Formula & System & Method & Remark & Result \\
\hline
polar orthorhombic (Pca21) HfO2 with La on 6.25% of the cation sites and compensating vacancies on 1.56% of the O sites & (001) film at +2% biaxial strain, one quasi-random Hf30La2O63 cell, single domain, axis 1 the long one and 3 along the polarization as counted from fluorite & PBEsol & not checked against measurements & stress-form piezoelectric constant (e33) -2.06 C m⁻²; stress-form piezoelectric constant (e31) -3.07 C m⁻²; stress-form piezoelectric constant (e32) -1.91 C m⁻²; stress-form piezoelectric constant (e15) -0.71 C m⁻²; stress-form piezoelectric constant (e24) 0.37 C m⁻² \\
wurtzite GaN with Mg on 16.7% of the cation sites and Zr on 16.7% of the cation sites & (0001) film at +2% biaxial strain, one quasi-random Ga32Mg8Zr8N48 cell, single domain & r2SCAN & not checked against measurements & stress-form piezoelectric constant (e33) 2.31 C m⁻²; stress-form piezoelectric constant (e31) -0.32 C m⁻²; stress-form piezoelectric constant (e15) -0.15 C m⁻²; e31,f piezoelectric coefficient of a substrate-clamped film -1.46 C m⁻² \\
Mg-Nb co-doped wurtzite GaN with 16.7% Mg and 8.33% Nb on the cation sites & 0 GPa, Ga36Mg8Nb4N48 quasirandom supercell, single configuration, one polar domain & r2SCAN & not checked against measurements & stress-form piezoelectric constant (e33) 1.00 C m⁻²; stress-form piezoelectric constant (e31) -0.37 C m⁻²; stress-form piezoelectric constant (e15) -0.24 C m⁻²; e31,f piezoelectric coefficient of a substrate-clamped film -0.69 C m⁻² \\
wurtzite GaN with Mg on 16.7% of the cation sites and Hf on 16.7% of the cation sites & (0001) film at +2% biaxial strain, one quasi-random Ga32Mg8Hf8N48 cell, single domain & r²SCAN+rVV10 & not checked against measurements & stress-form piezoelectric constant (e33) 2.34 C m⁻²; stress-form piezoelectric constant (e31) -0.38 C m⁻²; stress-form piezoelectric constant (e15) -0.16 C m⁻²; e31,f piezoelectric coefficient of a substrate-clamped film -1.58 C m⁻² \\
Al-substituted polar orthorhombic Hf0.75Zr0.25O2 with Al on 12.5% of cation sites and 3.12% of the O sites vacant to compensate it & fully relaxed (zero stress), one Hf21Zr7Al4O62 SQS realization, single ferroelectric domain, Voigt axes 1 ∥ long lattice vector and 3 ∥ P counted from fluorite & PBEsol & not checked against measurements & stress-form piezoelectric constant (e33) -2.28 C m⁻²; stress-form piezoelectric constant (e31) -1.97 C m⁻²; stress-form piezoelectric constant (e32) -1.53 C m⁻²; stress-form piezoelectric constant (e15) -0.19 C m⁻²; stress-form piezoelectric constant (e24) 0.60 C m⁻² \\
Y-doped wurtzite GaN with Y on 8.33% of cation sites & single-domain (0001) epitaxial film, -1% biaxial strain, alloy modeled by one Ga44Y4N48 SQS & LDA & not checked against measurements & stress-form piezoelectric constant (e33) 1.00 C m⁻²; stress-form piezoelectric constant (e31) -0.62 C m⁻²; stress-form piezoelectric constant (e15) -0.40 C m⁻²; e31,f piezoelectric coefficient of a substrate-clamped film -0.96 C m⁻² \\
wurtzite AlN with Mg on 12.5% of the cation sites and Zr on 12.5% of the cation sites, with the dopants filling whole columns along c & stress-free, Al36Mg6Zr6N48 cell, single domain & PBEsol & not checked against measurements & stress-form piezoelectric constant (e33) 2.09 C m⁻²; stress-form piezoelectric constant (e31) -0.75 C m⁻²; stress-form piezoelectric constant (e15) -0.31 C m⁻²; e31,f piezoelectric coefficient of a substrate-clamped film -1.65 C m⁻² \\
wurtzite ZnO with Cd on 25% of the cation sites & (0001) film at -1% biaxial strain, one quasi-random Zn36Cd12O48 cell, single domain & LDA & not checked against measurements; the gap is narrow, which makes responses unsure & stress-form piezoelectric constant (e33) 1.31 C m⁻²; stress-form piezoelectric constant (e31) -0.78 C m⁻²; stress-form piezoelectric constant (e15) -0.60 C m⁻²; e31,f piezoelectric coefficient of a substrate-clamped film -1.51 C m⁻² \\
La,Ta-codoped polar orthorhombic Hf0.5Zr0.5O2 (Pca2₁) with 6.25% La and 6.25% Ta on the cation sites & fully relaxed (zero stress), one Hf14Zr14La2Ta2O64 SQS realization, single ferroelectric domain, Voigt axes 1 ∥ long lattice vector and 3 ∥ P counted from fluorite & LDA & not checked against measurements & stress-form piezoelectric constant (e33) -1.78 C m⁻²; stress-form piezoelectric constant (e31) -1.38 C m⁻²; stress-form piezoelectric constant (e32) -1.47 C m⁻²; stress-form piezoelectric constant (e15) -0.17 C m⁻²; stress-form piezoelectric constant (e24) 0.79 C m⁻² \\
wurtzite AlN with Mg on 8.33% of the cation sites and Si on 8.33% of the cation sites & (0001) film at -1% biaxial strain, one quasi-random Al40Mg4Si4N48 cell, single domain & LDA & not checked against measurements & stress-form piezoelectric constant (e33) 1.44 C m⁻²; stress-form piezoelectric constant (e31) -0.71 C m⁻²; stress-form piezoelectric constant (e15) -0.44 C m⁻²; e31,f piezoelectric coefficient of a substrate-clamped film -1.14 C m⁻² \\
wurtzite AlN with Lu on 8.33% of the cation sites & (0001) film at +2% biaxial strain, one quasi-random Al44Lu4N48 cell, single domain & LDA & not checked against measurements & stress-form piezoelectric constant (e33) 2.35 C m⁻²; stress-form piezoelectric constant (e31) -0.63 C m⁻²; stress-form piezoelectric constant (e15) -0.21 C m⁻²; e31,f piezoelectric coefficient of a substrate-clamped film -1.68 C m⁻² \\
polar orthorhombic (Pca21) ZrO2 with Ce on 6.25% of the cation sites & (001) film at -1% biaxial strain, one quasi-random Zr30Ce2O64 cell, single domain, axis 1 the long one and 3 along the polarization as counted from fluorite & r2SCAN & not checked against measurements & stress-form piezoelectric constant (e33) -1.22 C m⁻²; stress-form piezoelectric constant (e31) -1.36 C m⁻²; stress-form piezoelectric constant (e32) -1.86 C m⁻²; stress-form piezoelectric constant (e15) -0.14 C m⁻²; stress-form piezoelectric constant (e24) 0.80 C m⁻² \\
polar orthorhombic (Pca21) HfO2 with La on 12.5% of the cation sites and Ta on 12.5% of the cation sites & stress-free, one quasi-random Hf24La4Ta4O64 cell, single domain, axis 1 the long one and 3 along the polarization as counted from fluorite & LDA & not checked against measurements & stress-form piezoelectric constant (e33) -2.29 C m⁻²; stress-form piezoelectric constant (e31) -1.64 C m⁻²; stress-form piezoelectric constant (e32) -1.25 C m⁻²; stress-form piezoelectric constant (e15) -0.19 C m⁻²; stress-form piezoelectric constant (e24) 0.85 C m⁻² \\
La-doped wurtzite GaN with La on 8.33% of cation sites & 0 GPa, Ga44La4N48 quasirandom supercell, single configuration, one polar domain & HSE06 & not checked against measurements & stress-form piezoelectric constant (e33) 0.90 C m⁻²; stress-form piezoelectric constant (e31) -0.46 C m⁻²; stress-form piezoelectric constant (e15) -0.35 C m⁻²; e31,f piezoelectric coefficient of a substrate-clamped film -0.73 C m⁻² \\
Ti-substituted Pca2₁ HfO2, 6.25% of cation sites & fully relaxed (zero stress), one Hf30Ti2O64 SQS realization, single ferroelectric domain, Voigt axes 1 ∥ long lattice vector and 3 ∥ P counted from fluorite & r²SCAN+rVV10 & not checked against measurements & stress-form piezoelectric constant (e33) -1.55 C m⁻²; stress-form piezoelectric constant (e31) -2.16 C m⁻²; stress-form piezoelectric constant (e32) -1.74 C m⁻²; stress-form piezoelectric constant (e15) -0.38 C m⁻²; stress-form piezoelectric constant (e24) 0.65 C m⁻² \\
Ti-substituted Pca2₁ HfO2, 12.5% of cation sites & single-domain (111) epitaxial film at -2% in-plane biaxial strain, single Hf28Ti4O64 SQS, 1 ∥ long axis, 3 ∥ polarization defined relative to the fluorite phase & r²SCAN+rVV10 & not checked against measurements & stress-form piezoelectric constant (e33) -1.77 C m⁻²; stress-form piezoelectric constant (e31) -1.67 C m⁻²; stress-form piezoelectric constant (e32) -1.79 C m⁻²; stress-form piezoelectric constant (e15) -0.26 C m⁻²; stress-form piezoelectric constant (e24) 0.81 C m⁻² \\